Computed values

r2SCAN gives CsSiBS4 [#82] a TDDFT reflectance at 58.4 nm of 10.0 %, a TDDFT reflectance at 30.4 nm of 0.27 %, an attenuation length at a wavelength of 58.4 nm from time-dependent DFT of 14.5 nm, an attenuation length at a wavelength of 30.4 nm from time-dependent DFT of 185.3 nm and an α⁻¹(30.4 nm)/α⁻¹(58.4 nm) of 12.8.
r2SCAN gives AlSi2As [#160] a TDDFT reflectance at 58.4 nm of 4.5 %, a TDDFT reflectance at 30.4 nm of 0.13 %, an attenuation length at a wavelength of 58.4 nm from time-dependent DFT of 76.5 nm and an attenuation length at a wavelength of 30.4 nm from time-dependent DFT of 164.8 nm.
r2SCAN gives PtOs5B4 [#187] a TDDFT reflectance at 58.4 nm of 38.8 %, a TDDFT reflectance at 30.4 nm of 1.89 %, an attenuation length at a wavelength of 58.4 nm from time-dependent DFT of 4.2 nm and an attenuation length at a wavelength of 30.4 nm from time-dependent DFT of 18.0 nm.
r2SCAN gives BeB6C [#12] a TDDFT reflectance at 58.4 nm of 40.2 %, a TDDFT reflectance at 30.4 nm of 1.2 %, an attenuation length at a wavelength of 58.4 nm from time-dependent DFT of 6.8 nm and an attenuation length at a wavelength of 30.4 nm from time-dependent DFT of 52.4 nm.